Calculated properties

We ran r2SCAN-L on Y3C2 [R-3m] (+1.6% biaxial strain in the (11-20) plane) and found that its DOS within ~0.2 eV of EF is 0.284 states/eV per atom. We ran v2-sregTM on GaY4Mg3 [P4/mmm] (+4.5% biaxial strain in the (001) plane) and found that its DOS within ~0.2 eV of EF is 1.014 states/eV per atom. When CuMnSc2Si4 [Amm2] is calculated with BEEF-vdW, the DOS within ~0.2 eV of EF is 0.527 states/eV per atom. We ran r²SCAN on Pt3Nb2 [Immm] and found that its DOS within ~0.2 eV of EF is 0.571 states/eV per atom. When PtCu5Co4 [P3m1] is calculated with r²SCAN, the DOS within ~0.2 eV of EF is 0.592 states/eV per atom, the spin polarization near EF is -49.21 % and the maximum local spin moment is 1.901 Bohr magnetons. When ZnNi3S4 [P-43m] is calculated with LDA, the DOS within ~0.2 eV of EF is 0.840 states/eV per atom. When Co7Fe [Fm-3m] (+2% biaxial strain in the (001) plane, other dimensions held) is calculated with GGA-PBEsol, the DOS within ~0.2 eV of EF is 1.083 states/eV per atom, the spin polarization near EF is -71.51 %, the maximum local spin moment is 2.533 Bohr magnetons, the MAE per atom (> 0 for easy axis) is 0.004 meV atom⁻¹, the MCA energy density (+ easy axis, − easy plane) is 0.060 MJ/m³ and the atomic orbital magnetic moment (most magnetic element) is 0.054 Bohr magnetons. When Cu3Ta2 [I4/mmm] is calculated with revTPSS, the DOS within ~0.2 eV of EF is 0.817 states/eV per atom.